Compound  Symmetry  Case  Method  Result
Na17CaDy7Cl40  P1  element: Na, temperature: 600, vacancies: 2  PET-OMat corrected by r²SCAN+rVV10, by classical dynamics  log₁₀ D*(Na) (value or upper bound, 600 K, 2% Na vacancies, MD with a DFT-corrected MLIP) -5.63 cm²/s; base-10 logarithm of the partial ionic conductivity of sodium at 600 K with 2% of Na sites unoccupied (value or upper bound) -0.88 log₁₀ of S/cm; Na diffusion activation energy Ea (2% of Na sites vacant, MD with a DFT-corrected MLIP) 0.35 eV
SrCuPS4  Cc  -  r2SCAN meta-GGA  heat of formation -1.00 eV atom⁻¹